First-principles data

individual Rh atom on the (111) surface of Pd
functional: transition-state theory on PBEsol
remark: the same calculation in r2SCAN+rVV10 missed its lab check on barriers
hop frequency per pathway in the easiest direction at 25 °C: 4.8e+10 s⁻¹
hop frequency per pathway in the easiest direction at 100 °C: 1.1e+11 s⁻¹

Bi adatom on bare InP(110)
functional: transition-state theory on rev-vdW-DF2 with r2SCAN+rVV10's prefactor
remark: the same calculation in r2SCAN+rVV10 missed its lab check on barriers
hop frequency per pathway in the easiest direction at 25 °C: 5.4e+07 s⁻¹
hop frequency per pathway in the easiest direction at 100 °C: 4.2e+08 s⁻¹
hop frequency per pathway in the easiest direction at 250 °C: 4.4e+09 s⁻¹
hop frequency per pathway in the easiest direction at 400 °C: 1.6e+10 s⁻¹